Simulation summary

evGW0@PBEsol gives HfGeSi2O8 (space group Pm) a calculated smallest direct gap of 4.416 eV.